{"formula": "Ir(acac)(CO)₂ adsorbed on B-precovered Ir(211) (2.2 B/nm²)", "case": "1.82 nm² cell, acac: acetylacetonate", "xc": "RPBE//rev-vdW-DF2", "remark": "the same calculation in rev-vdW-DF2 missed its lab check on clean surfaces; it binds differently on the clean surface", "shift in adsorption energy vs. the clean surface (positive if weaker) [eV]": 0.15}